Calculations on TiNiSb [P4/nmm] with LAK yield a DOS within ~0.2 eV of E_F of 0.608 states/eV per atom.
With r2SCAN+SOC, we obtain for Ta2Nb2CN [P3m1] (+2% biaxial strain in the (0001) plane) a DOS within ~0.2 eV of E_F of 0.379 states/eV per atom, an energy difference ΔE with respect to the unstrained lattice of 15.24 meV atom⁻¹ and a mean biaxial stress (tension positive) of 8.803 GPa.
Calculations on AlCo2Ni [P4/mmm] with r2SCAN yield a DOS within ~0.2 eV of E_F of 0.653 states/eV per atom, a mean carrier speed at the Fermi energy of 2.565 10⁵ m/s, a spin polarisation near the Fermi level of -62.32 % and a largest on-site spin moment of 1.683 Bohr magnetons.
Calculations on TaW [Cmm2] with WC yield a DOS within ~0.2 eV of E_F of 0.738 states/eV per atom.
With r2SCAN+SOC, we obtain for Sr2AgAu4Sb3 [P-4m2] (keeping the Ba2AgAu4Sb3 lattice) a DOS within ~0.2 eV of E_F of 0.264 states/eV per atom.
With HSE06, we obtain for Zr2NbCo2 [Immm] (+2.4% equibiaxial strain in (001)) a DOS within ~0.2 eV of E_F of 0.592 states/eV per atom, an energy difference ΔE with respect to the unstrained lattice of 16.27 meV atom⁻¹ and a mean biaxial stress (tension positive) of 6.484 GPa.
With HSE06, we obtain for Au2AgZn [P4/mmm] a DOS within ~0.2 eV of E_F of 0.233 states/eV per atom and a mean carrier speed at the Fermi energy of 12.89 10⁵ m/s.
Calculations on CdZnPb2SbP3 [P1] (at a pressure of 8 GPa) with LDA yield a DOS within ~0.2 eV of E_F of 0.046 states/eV per atom.
Calculations on LuCoC2 [Amm2] (shear strain of +1.5% between the [001] and [010] directions) with SCAN+rVV10 yield a DOS within ~0.2 eV of E_F of 0.348 states/eV per atom, an energy difference ΔE with respect to the unstrained lattice of 1.136 meV atom⁻¹ and a shear stress τ of 2.252 GPa.
Calculations on V2Pd5Pt [I4/mmm] with r2SCAN (remark: not the ground state) yield a DOS within ~0.2 eV of E_F of 0.899 states/eV per atom, a spin polarisation near the Fermi level of 63.64 % and a largest on-site spin moment of 1.728 Bohr magnetons.
With PBEsol, we obtain for Nb2Pd [Fmmm] (+0.5% equibiaxial strain in (100)) a DOS within ~0.2 eV of E_F of 0.716 states/eV per atom, a mean carrier speed at the Fermi energy of 5.075 10⁵ m/s, an energy difference ΔE with respect to the unstrained lattice of 0.406 meV atom⁻¹ and a mean biaxial stress (tension positive) of 0.827 GPa.
With r2SCAN, we obtain for Sn3C [R-3m] a DOS within ~0.2 eV of E_F of 0.365 states/eV per atom, a Drude plasma energy ħω_p averaged over directions of 7.336 eV, a Drude plasma frequency for light polarized in the basal plane of 8.007 eV, an unscreened plasma frequency along c of 5.764 eV, a directionally averaged resistivity–mean free path product of 10.73 10⁻¹⁶ Ω m² and a (ρλ)_ab of 9.602 10⁻¹⁶ Ω m².